DFT results

compound; space group; method; remark; bulk modulus K [GPa]
Al₃GaAsSb₃; Pmm2; PET-MAD-S 1.6 (machine-learned potential); -; 51
BaSbAs; P3m1; PBEsol; -; 43
VAg3Au; Cmcm; PBEsol; "not the ground state; doubtful"; 148
Zr₂V₃Ir; R3̄m; PBEsol; -; 191
HfTiSi; P4/nmm; HSE06; -; 148
In₂Al₄N₃As₃; P3m1; PBEsol; -; 95
MgCdZnSe₂S; P1; SevenNet-l3i5 (machine-learned potential); -; 50
SrAuSi; P63/mmc; HISS; -; 68
K₂CdZnP₂; P6̄m2; PBEsol; -; 37
Fe3CoPt2; P4/mmm; MACE-MPA-0 (machine-learned potential); -; 202
MnNiCu₂; I4̄m2; PBEsol; -; 172
SrInF6; Fm-3m; PBEsol; -; 41
Mg₂RhAl₃; R3̄m; PET-MAD-S 1.6 (machine-learned potential); -; 87
Zr₄GeSi; I422; PET-MAD-S 1.6 (machine-learned potential); -; 111
LaPtGa₂Al; Imm2; PBEsol; -; 100
YAuZnAl₂; I4mm; MACE-MPA-0 (machine-learned potential); -; 92
NiCuGa₂; I4̄m2; HSE06; -; 133
Mg₂Hg₄SeS₅; Cm; PET-OMat-S (machine-learned potential); -; 50
AuAg₂Sn; P4/mmm; PET-OMat-S (machine-learned potential); -; 79
Rb₂AuCl; R3m; PBEsol; -; 13
Lu₆AlGaN₂; Fm3̄m; PBEsol; -; 107
NbMoN₂; Pmc2₁; PBEsol; -; 358
CaMgCu; P4/nmm; MACE-MPA-0 (machine-learned potential); -; 35
Ti3AuN; Pm-3m; PET-OMat-S (machine-learned potential); -; 178
Mg₂HgCd₃S₃Te₃; P31m; LDA; -; 51
Ni₃In₂Sn; P6/mmm; PBEsol; -; 124
SrCaPt3Zn; R3m; MACE-MPA-0 (machine-learned potential); -; 93
Cu₂CdSiTe₃S; Cm; PBEsol; -; 62
Al₇GaC₂O₈; Cm; SevenNet-0+D3(BJ) (machine-learned potential); -; 130
AgZnAlS3; Cm; PET-OMAD-S (machine-learned potential); -; 72
Zr₅Nb₃; P4/mmm; PET-OMAD-S (machine-learned potential); -; 90
MoGaB4; P6/mmm; MACE-MPA-0 (machine-learned potential); -; 130